First-principles data

Hf3TiCrN4 (Cm) by r2SCAN meta-GGA → crystal density 10.85 g cm⁻³, average nearest-neighbor distance ⟨d_NN⟩ 2.118 Å, lattice constant a 9.670 Å, b 4.472 Å, unit-cell edge length c 6.828 Å, conventional unit-cell parameter β 134.2 °
Sc6Ru5Ge (Immm), neutral Sc_{Ru} (site 2 of 3), 24 atoms/cell by r2SCAN meta-GGA → electronic density of states near the Fermi level (within about 0.4 eV) 0.438 states/eV per atom
BaO8Cl2 (Fddd) by HSE12s → calculated largest E_g near the Fermi energy 8.496 eV, calculated HOMO-LUMO energy gap ΔE_HL 8.496 eV
ordered Sn0.2Si0.8C (P3m1), B_{Si} (site 1 of 4), site fraction 1/16 by DFT (PBEsol) → energy of substitution 2.42 eV